formula  space group  case  theory  result
ordered Hf$_{0.5}$Zr$_{0.5}$SnS$_2$Se$_2$  P3m1, #156  superlattice period 2 + 2  rev-vdW-DF2  calculated density 5.369 g/cm^3; mean NN distance 2.644 Å; lattice parameter a 3.744 Å; lattice parameter c 48.46 Å; mean Hf–neighbor distance (6 nearest neighbors) 2.571 Å; mean Zr–neighbor distance (6 nearest neighbors) 2.585 Å
HfSTe  P3m1, #156  -  DFT-PBEsol  electronic density of states near the Fermi level (within about 0.4 eV) 0.232 states/eV per atom